Computed values

Sr₄Ge₃O₁₀ (I4/mmm, #139) | r²SCAN | volume 12 Å³ per atom